Simulation summary

compound & symmetry & case & functional & result \\
\hline
PbI2 & - & 2D form, +2% biaxial strain in its plane & GGA-PBEsol & mean distance to the nearest neighbour 3.227 Å; height between the outermost atoms 3.617 Å; shortest distance from Pb to its first shell of neighbours 3.227 Å; longest distance from Pb to its first shell of neighbours 3.227 Å \\
trigonal Nb4CN3 & P3m1, no. 156 & -2.25% biaxial strain in the (0001) plane, other dimensions held & GGA-PBE & mean distance to the nearest neighbour 1.983 Å; shortest distance from Nb to its first shell of neighbours 1.957 Å; longest distance from Nb to its first shell of neighbours 2.096 Å \\
monoclinic Rb3Ge3Br2ClI6 & Cm, no. 8 & +1.5% biaxial strain in the (001) plane, other dimensions held & GGA-PBEsol & mean distance to the nearest neighbour 2.882 Å; shortest distance from Br to its first shell of neighbours 2.516 Å; longest distance from Br to its first shell of neighbours 2.540 Å \\
Sn4S3Se & R-3m & on the lattice of Ge4S3Se & GGA-PBEsol & mean distance to the nearest neighbour 2.685 Å; mean distance from the Sn site to its 6 nearest neighbours 2.698 Å \\
monoclinic AlGa3O6 & Cm, no. 8 & +2% biaxial strain in the (010) plane, other dimensions held & GGA-PBEsol & mean distance to the nearest neighbour 1.880 Å; shortest distance from O to its first shell of neighbours 1.850 Å; longest distance from O to its first shell of neighbours 2.090 Å \\
hexagonal NbSn3S8 & P-6m2, no. 187 & on the lattice of NbMo3S8 & PBE+D3(BJ) & mean distance to the nearest neighbour 2.494 Å; mean distance from the Sn site to its 6 nearest neighbours 2.515 Å \\
Ga2PAs & P213 & on the lattice of In2PAs & GGA-PBE & mean distance to the nearest neighbour 2.455 Å; mean distance from the Ga site to its 4 nearest neighbours 2.640 Å \\
hexagonal AlNbC2 & P6_3mc, no. 186 & on the lattice of AlVC2 & GGA-PBEsol & mean distance to the nearest neighbour 1.961 Å; mean distance from the Nb site to its 4 nearest neighbours 1.975 Å \\